Computed values

Calculations on In2BiO5 (C2/c) with OFR2 (remark: doubtful: the average over energy may be far from the value at the Fermi level itself, and can even change the other way) yield an average DOS within approximately ±0.4 eV of the Fermi level of 0.260 states/eV per atom.
Calculations on Lu substituting for Sn in Mn3Sn (P63/mmc) (1 in 6) with mTASK yield an average DOS within approximately ±0.4 eV of the Fermi level of 0.583 states/eV per atom, a degree of spin polarisation around E_F of -41.27 %, a total magnetic moment per cell of 62.94 μB and a maximum spin magnetic moment on a single atom of 3.557 μB.
With HSE06, we obtain for LaY3Ni8 (Cm) an average DOS within approximately ±0.4 eV of the Fermi level of 0.370 states/eV per atom.
With GGA-PBEsol, we obtain for Zr substituting for Gd in GdB4 (P4/mbm) (1 in 8) an average DOS within approximately ±0.4 eV of the Fermi level of 0.167 states/eV per atom, a degree of spin polarisation around E_F of -31.83 %, a total magnetic moment per cell of 48.25 μB and a maximum spin magnetic moment on a single atom of 6.882 μB.
Calculations on a neutral vacancy on the oxygen sublattice (V_O) (site 2 of 4) in Ba4Sc3O10 (I4/mmm) (calculated in a cell of 34 atoms) with GGA-PBEsol yield an average DOS within approximately ±0.4 eV of the Fermi level of 0.828 states/eV per atom.
Calculations on neutral silicon on the arsenic site (Si_As) in MgRh6SiAs3 (P-6m2) (calculated in a cell of 33 atoms) with GGA-PBEsol yield an average DOS within approximately ±0.4 eV of the Fermi level of 0.440 states/eV per atom.
Calculations on neutral palladium on the indium site (Pd_In) (next to 12 Pd) in Pd7In3 (C2/m) (calculated in a cell of 30 atoms) with r²SCAN yield an average DOS within approximately ±0.4 eV of the Fermi level of 0.435 states/eV per atom.
With r2SCAN+SOC, we obtain for ScNiZn4 (Pmma) an average DOS within approximately ±0.4 eV of the Fermi level of 0.459 states/eV per atom.
With r2SCAN+SOC, we obtain for neutral tungsten on the rhodium site (W_Rh) in W3RhB3 (Cmcm) (calculated in a cell of 42 atoms) an average DOS within approximately ±0.4 eV of the Fermi level of 0.365 states/eV per atom.
With GGA-PBEsol, we obtain for cadmium at the aluminum position (Cd_Al) in CaMgAl4 (F-43m) (doped with 25% cadmium) an average DOS within approximately ±0.4 eV of the Fermi level of 0.520 states/eV per atom.
Calculations on a neutral scandium interstitial (Sc_i) in Sc3RuGa3Ge2 (P31m) (calculated in a cell of 54 atoms) with r2SCAN+D3(BJ)-ATM yield an average DOS within approximately ±0.4 eV of the Fermi level of 0.325 states/eV per atom.
Calculations on neutral aluminum on the molybdenum site (Al_Mo) in Mo2Zn9Al3 (P-3m1) (calculated in a cell of 42 atoms) with SOGGA yield an average DOS within approximately ±0.4 eV of the Fermi level of 0.261 states/eV per atom.
Calculations on niobium at the hafnium position (Nb_Hf) (site 2 of 3) in Hf3W3C4Si2 (P3m1) (doped with 16.7% niobium) with MS2 yield an average DOS within approximately ±0.4 eV of the Fermi level of 0.418 states/eV per atom.
Calculations on gold at the titanium position (Au_Ti) in Ti2ZnN MAX phase (doped with 6.25% gold) with LDA yield an average DOS within approximately ±0.4 eV of the Fermi level of 0.554 states/eV per atom.
With r2SCAN+SOC, we obtain for Hf3Si (Pm-3n) an average DOS within approximately ±0.4 eV of the Fermi level of 1.019 states/eV per atom.
Calculations on Nb2RhAl3 (P63/mmc) with r²SCAN yield an average DOS within approximately ±0.4 eV of the Fermi level of 0.554 states/eV per atom.
Calculations on HfTaTe2Se2 (P2/m) with HSE06+D3(BJ) yield an average DOS within approximately ±0.4 eV of the Fermi level of 0.337 states/eV per atom.
Calculations on Hf6PdIn2 (P-62m) with TM yield an average DOS within approximately ±0.4 eV of the Fermi level of 0.936 states/eV per atom.
Calculations on a neutral vacancy on the palladium sublattice (V_Pd) in Y2Pd2Ga (P4/mbm) (calculated in a cell of 30 atoms) with GGA-PBEsol yield an average DOS within approximately ±0.4 eV of the Fermi level of 0.623 states/eV per atom.
Calculations on Pd3Se2 (R32) with r²SCAN yield an average DOS within approximately ±0.4 eV of the Fermi level of 0.370 states/eV per atom.
Calculations on Sb substituting for Si in HfRh4Zn2Si (P4/mmm) (1 in 4) with AM05 yield an average DOS within approximately ±0.4 eV of the Fermi level of 0.289 states/eV per atom.
Calculations on Sc3RuAl3Sn2 (P-62m) with OFR2 yield an average DOS within approximately ±0.4 eV of the Fermi level of 0.314 states/eV per atom.
With TM, we obtain for Sr3Ag2Ga7 (C2/m) an average DOS within approximately ±0.4 eV of the Fermi level of 0.388 states/eV per atom.
With rVV10, we obtain for cadmium at the germanium position (Cd_Ge) in C11b molybdenum digermanide (1 out of 18) an average DOS within approximately ±0.4 eV of the Fermi level of 0.340 states/eV per atom.
Calculations on lead at the tin position (Pb_Sn) in Zr5Sn3P (P63/mcm) (1 out of 12) with r2SCAN+rVV10 yield an average DOS within approximately ±0.4 eV of the Fermi level of 0.483 states/eV per atom.
With r²SCAN, we obtain for cadmium at the zinc position (Cd_Zn) in SrZnGa (P63/mmc) (1 out of 8) an average DOS within approximately ±0.4 eV of the Fermi level of 0.622 states/eV per atom.
With GGA-PBEsol, we obtain for Rh substituting for Cu in L12 AuCu3 (Pm-3m) (16.7% Rh) an average DOS within approximately ±0.4 eV of the Fermi level of 0.465 states/eV per atom.
With GGA-PBEsol, we obtain for Ti2Fe3Ge2 (R3m) an average DOS within approximately ±0.4 eV of the Fermi level of 0.885 states/eV per atom, a degree of spin polarisation around E_F of -46.70 % and a maximum spin magnetic moment on a single atom of 1.091 μB.
Calculations on Hf2CN (I41/amd) with r²SCAN yield an average DOS within approximately ±0.4 eV of the Fermi level of 0.207 states/eV per atom.
With HSE06, we obtain for a neutral vacancy on the palladium sublattice (V_Pd) in TaPd (P4/mmm) (calculated in a cell of 32 atoms) an average DOS within approximately ±0.4 eV of the Fermi level of 0.609 states/eV per atom.
With HSE06, we obtain for Y3Mn2Ge7 (P2/m) an average DOS within approximately ±0.4 eV of the Fermi level of 0.434 states/eV per atom.
Calculations on Ti3AgAl4 (P2/m) with HSEsol yield an average DOS within approximately ±0.4 eV of the Fermi level of 0.522 states/eV per atom.